First-principles data

At the PBEsol level, Si: the Si(001) surface with 1 C, 2 Si and 2 H added, structure 22f138 shows an energy from the start of -0.41 eV.